Calculated properties

MoW<sub>2</sub>Pt<sub>6</sub>Cu<sub>3</sub> in Cmmm, no. 65 was studied in PBEsol, where its N(E) within ~0.4 eV of E<sub>F</sub> equals 0.515 states/eV per atom, its G<sub>H</sub> equals 119.6 GPa, its aggregate Young's modulus Y (VRH) equals 310.5 GPa, its largest normal-mode wavenumber at the simulation cell's Brillouin-zone center equals 233.8 cm^-1, its mixing energy relative to WPt<sub>2</sub>Cu and MoPt<sub>2</sub>Cu in the P4/mmm structure equals -1.638 meV atom⁻¹ and its polycrystalline Poisson's ratio ν (Hill average) equals 0.298. Within r2SCAN, neutral V<sub>Pd</sub> (site 1 of 3) in RuPd<sub>5</sub>GeSi<sub>2</sub> in Amm2, no. 38 (36-atom cell) is found to have an average outward movement of the atoms coordinating the defect site of -0.123 Å and a largest displacement magnitude among host-lattice atoms of 0.822 Å. LiScPdGe in F-43m, no. 216 was studied in PBEsol+DMFT, where its largest screened d-shell local moment in the paramagnetic phase equals 0.015 Bohr magnetons and its max. instantaneous d moment equals 0.767 Bohr magnetons. A neutral La vacancy (site 1 of 2) in La6CO5 in C2/m (36-atom cell) was studied in PBEsol, where its N(E) within ~0.4 eV of E<sub>F</sub> equals 0.340 states/eV per atom. Neutral Co<sub>i</sub> in CoIrSi<sub>4</sub> in P4/mmm, no. 123 (24-atom cell) was studied in r2SCAN, where its largest displacement magnitude among host-lattice atoms equals 0.111 Å. Within HSE06, the (110) facet of MnFe<sub>5</sub>Ni<sub>4</sub> in P4mm, no. 99 (3.4 Å film) is found to have a theoretical electronic band gap of 0.00 eV. The (101) facet of ScVAu<sub>4</sub> in P4/mmm, no. 123 (12.8 Å film) was studied in HSE06, where its theoretical electronic band gap equals 0.00 eV. Within PBEsol, Cu2CoIrS4 in Pm is found to have a bulk modulus K of 118 GPa. LiLaRhSi<sub>2</sub> in F222, no. 22 was studied in r2SCAN, where its bulk modulus K equals 105 GPa. Ag4Ga3 in Fmm2 was studied in MACE-MPA-0 (machine-learned potential) (remark: doubtful), where its atomic volume equals 17.9 Å³/atom. RuRh2Pd in R-3m was studied in optB86b-vdW, where its theoretical electronic band gap equals 0.00 eV. Ca<sub>5</sub>ZnPb<sub>3</sub> in P6<sub>3</sub>/mcm, no. 193 was studied in PBEsol, where its ΔH<sub>f</sub> equals -0.51 eV/atom. Fe<sub>2</sub>CoNi in Cm, no. 8 was studied in r2SCAN, where its unit cell dimension a equals 4.332 Å, its lattice constant b equals 2.501 Å and its unit-cell parameter c equals 8.480 Å. The (110) facet of Tl<sub>2</sub>Cu<sub>2</sub>GeTe<sub>4</sub> in Fmm2, no. 42 (12.4 Å film) was studied in PBEsol, where its surface energy γ equals 0.22 J m-2. Within PET-MAD-S 1.6 (machine-learned potential), Ti<sub>3</sub>Si<sub>5</sub>C<sub>8</sub> in R3m, no. 160 is found to have a ΔH<sub>f</sub> of -0.27 eV/atom. Within vdW-DF-cx, Al<sub>Ge</sub> in Ca<sub>2</sub>GeS<sub>4</sub> in Ama2, no. 40 (1 in 4) (remark: doubtful: it includes the strain energy of another functional's geometry) is found to have an energy of substitution of -0.39 eV. Within MS-PBEl, Sb<sub>Ta</sub> (site 1 of 2) in 4Hb-tantalum disulfide (1 in 12) is found to have a N(E) within ~0.4 eV of E<sub>F</sub> of 0.504 states/eV per atom. Al substituting for Si (next to 6 Si) in GeSi7 in R-3m (1 in 28) was studied in LDA, where its N(E) within ~0.4 eV of E<sub>F</sub> equals 0.481 states/eV per atom. Within r2SCAN, a (100) slab of SrPdZnSn<sub>2</sub> (about 9 Å thick (on the ordered crystal's own axes)) is found to have an E<sub>vac</sub> − E<sub>F</sub> of 3.95 eV. Sb<sub>As</sub> in Li<sub>3</sub>YAs<sub>2</sub> in C2/m, no. 12 (1 in 8) was studied in LDA, where its theoretical energy gap between occupied and unoccupied states equals 0.042 eV. Within PBEsol, the (100) facet of BeHgS<sub>2</sub> in Pna2<sub>1</sub>, no. 33 (16.0 Å film) is found to have a surface energy γ of 0.38 J m-2. Neutral V<sub>O</sub> (site 1 of 3) in NaMnSi<sub>2</sub>O<sub>6</sub> clinopyroxene (40-atom cell) was studied in HLE16, where its theoretical energy gap between occupied and unoccupied states equals 0.000 eV. Within PBEsol, Hg<sub>2</sub>Zn<sub>3</sub>SeTe<sub>4</sub> in R3m, no. 160 is found to have a theoretical electronic band gap of 0.00 eV. Within HSE06, neutral V<sub>N</sub> (site 2 of 3) in ZrNb<sub>2</sub>N<sub>3</sub> in P-6m2, no. 187 (48-atom cell) is found to have a N(E) within ~0.4 eV of E<sub>F</sub> of 0.285 states/eV per atom.